First-principles data

B1 Pt2, slab cut parallel to the (010) plane, about 8 Å thick, with Ni for the outermost Pt by HSE06 -> calculated energy gap 0.00 eV
Pd8 Pt1 [I4/mmm], (001) surface plane, 3.9 Å film by HSE06 -> calculated energy gap 0.00 eV